First-principles data

Mg$_{3}$Sc$_{2}$SiO$_{8}$ (space group Cm), neutral Mg-site vacancy (site 2 of 3), 28 atoms per supercell by N12 -> cell spin magnetic moment 2 μ_B, max. atomic spin moment m$_{s}$ 0.655 μ_B
wolframite-type MgWO4 (space group P2/c), Mo substituting for Mg, 1 in 4 by optPBE-vdW -> cell spin magnetic moment 3.942 μ_B
TiS$_{3}$ (space group P2$_{1}$/m), Co at the Ti position, 12.5% Co doping by BEEF-vdW (remark: doubtful: the moment doesn't fit the electron count, so bands are partly filled on this k-mesh) -> cell spin magnetic moment 0.801 μ_B, max. atomic spin moment m$_{s}$ 0.382 μ_B
AgBC$_{4}$N$_{4}$ (space group P$\bar{4}$3m), Ni at the N position, 1 of 16 replaced by rev-vdW-DF2+U -> cell spin magnetic moment 1 μ_B, max. atomic spin moment m$_{s}$ 0.651 μ_B
Ba$_{4}$Ta$_{2}$O$_{9}$ (space group P6$_{3}$/m), Hf at the Ta position, 1 of 4 replaced by TASK -> cell spin magnetic moment 1 μ_B, max. atomic spin moment m$_{s}$ 0.170 μ_B
Sr$_{4}$HgPb$_{2}$ (space group R$\bar{3}$m), Ga at the Pb position, 1 of 8 replaced by DFT (PBEsol) (remark: doubtful) -> cell spin magnetic moment 0.270 μ_B, max. atomic spin moment m$_{s}$ 0.057 μ_B
SnGe$_{2}$SiSe$_{8}$ (space group P2), Al at the Ge position (site 2 of 2), 1 of 8 replaced by DFT-LDA (remark: doubtful) -> cell spin magnetic moment 0.000 μ_B, max. atomic spin moment m$_{s}$ 0.000 μ_B
LiNbO3-type NiTiO$_{3}$, F at the O position, 1 of 24 replaced by DFT (r2SCAN) (remark: not the ground state) -> cell spin magnetic moment 15 μ_B, max. atomic spin moment m$_{s}$ 1.647 μ_B
Ba2LaTaO6 (space group R-3), Re substituting for Ta, 1 in 4 by DFT (PBEsol) -> cell spin magnetic moment 2 μ_B, max. atomic spin moment m$_{s}$ 0.958 μ_B
Al$_{4}$PAsSb$_{2}$ (space group R3m), neutral Sb-site vacancy (site 1 of 2), 32 atoms per supercell by hybrid DFT (HSE06) (remark: doubtful) -> cell spin magnetic moment 0.500 μ_B, max. atomic spin moment m$_{s}$ 0.040 μ_B
Ca$_{2}$TeO$_{5}$ (space group C2/c), neutral Te-site vacancy, 32 atoms per supercell by DFT-LDA -> cell spin magnetic moment 2 μ_B, max. atomic spin moment m$_{s}$ 0.370 μ_B
CrAs$_{2}$ (space group Pnn2), neutral O interstitial, 36 atoms per supercell by DFT (r2SCAN) (remark: doubtful) -> cell spin magnetic moment 0.143 μ_B, max. atomic spin moment m$_{s}$ 2.699 μ_B
Cu$_{2}$ZnGeTe$_{4}$ (space group I$\bar{4}$2m), Mn at the Ge position, 1 of 4 replaced by mBEEF (remark: doubtful: the moment doesn't fit the electron count, so bands are partly filled on this k-mesh) -> cell spin magnetic moment 3.873 μ_B, max. atomic spin moment m$_{s}$ 4.226 μ_B
Ga2Al5Sb7 (space group R3m), Pb substituting for Al (site 3 of 5), 6.67% Pb by DFT (r2SCAN) (remark: doubtful) -> cell spin magnetic moment 0.250 μ_B, max. atomic spin moment m$_{s}$ 0.025 μ_B
hexagonal LaH$_{3}$O$_{3}$, neutral interstitial H, 28 atoms per supercell by r2SCAN+D4 -> cell spin magnetic moment 1 μ_B, max. atomic spin moment m$_{s}$ 0.030 μ_B
Ca$_{6}$HfS$_{8}$ (space group Fm$\bar{3}$m), neutral Ca-site vacancy, 30 atoms per supercell by r2SCAN0 (remark: doubtful) -> cell spin magnetic moment 0.500 μ_B, max. atomic spin moment m$_{s}$ 0.129 μ_B
FeNi2S4 (space group I41/amd), Mn substituting for Ni, 1 in 8 by hybrid DFT (HSE06) (remark: doubtful) -> cell spin magnetic moment 3.406 μ_B, max. atomic spin moment m$_{s}$ 3.223 μ_B
Y$_{2}$Ni$_{2}$O$_{7}$ (space group Fd$\bar{3}$m), P at the O position (next to 2 Ni), 1 of 28 replaced by vdW-DF -> cell spin magnetic moment 4.981 μ_B, max. atomic spin moment m$_{s}$ 0.709 μ_B
ilmenite ZnSnO$_{3}$, Cd at the Sn position, 7.14% Cd doping by DFT (r2SCAN) -> cell spin magnetic moment 2 μ_B, max. atomic spin moment m$_{s}$ 0.246 μ_B
Cu$_{2}$TlAlSe$_{4}$ (space group I$\bar{4}$2m), Ni at the Cu position, 1 of 8 replaced by DFT (PBEsol) (remark: doubtful: the moment doesn't fit the electron count, so bands are partly filled on this k-mesh) -> cell spin magnetic moment 1.149 μ_B, max. atomic spin moment m$_{s}$ 0.697 μ_B
chalcopyrite CdGeAs$_{2}$, Zr at the Cd position, 1 of 8 replaced by DFT-LDA (remark: doubtful: the moment doesn't fit the electron count, so bands are partly filled on this k-mesh) -> cell spin magnetic moment 0.584 μ_B, max. atomic spin moment m$_{s}$ 0.170 μ_B
ilmenite-type ZnSiO$_{3}$, Co at the Si position, 1 of 14 replaced by DFT (r2SCAN) (remark: doubtful: the run may have ended in a false, metastable or unconverged electronic or spin state) -> cell spin magnetic moment 5 μ_B, max. atomic spin moment m$_{s}$ 3.196 μ_B
HfSSe (space group P1), Sb at the Se position (site 1 of 5), 1 of 10 replaced by DFT-LDA (remark: doubtful) -> cell spin magnetic moment 0.001 μ_B, max. atomic spin moment m$_{s}$ 0.000 μ_B
Cs$_{2}$PSe$_{5}$ (space group P$\bar{1}$), Te at the P position, 1 of 4 replaced by DFT-LDA -> cell spin magnetic moment 1 μ_B, max. atomic spin moment m$_{s}$ 0.335 μ_B
Li$_{2}$CrF$_{6}$ (space group P4$_{2}$/mnm), Zn at the Li position, 1 of 8 replaced by DFT (PBEsol) -> cell spin magnetic moment 9 μ_B, max. atomic spin moment m$_{s}$ 1.956 μ_B
IrAlF6 (space group R-3), neutral F vacancy, 32-atom cell by r2SCAN+D3(BJ) -> cell spin magnetic moment 1 μ_B, max. atomic spin moment m$_{s}$ 0.537 μ_B
PtGeS$_{2}$Se (space group C2/m), P at the S position (2-fold site), 5% P doping by DFT (PBEsol) -> cell spin magnetic moment 0.992 μ_B, max. atomic spin moment m$_{s}$ 0.709 μ_B
BiGaO$_{3}$ (space group Cm), neutral Bi-site vacancy, 30 atoms per supercell by DFT (PBEsol) -> cell spin magnetic moment 1 μ_B, max. atomic spin moment m$_{s}$ 0.186 μ_B
double perovskite Rb$_{2}$NaInF$_{6}$, neutral interstitial F, 30 atoms per supercell by DFT (PBEsol) -> cell spin magnetic moment 1 μ_B, max. atomic spin moment m$_{s}$ 0.452 μ_B
KLaFe2O6 (space group P4/mmm), neutral La-on-K antisite, 40-atom cell by HISS (remark: doubtful) -> cell spin magnetic moment 34 μ_B
RbGaBiH (space group P3m1), neutral Bi-site vacancy, 36 atoms per supercell by DFT-LDA (remark: doubtful) -> cell spin magnetic moment 0.478 μ_B, max. atomic spin moment m$_{s}$ 0.079 μ_B
Cs2Ni3S4 (space group P63/mmc), Br substituting for S (site 1 of 2), 1 in 16 by r2SCAN+rVV10 -> cell spin magnetic moment 1 μ_B, max. atomic spin moment m$_{s}$ 0.262 μ_B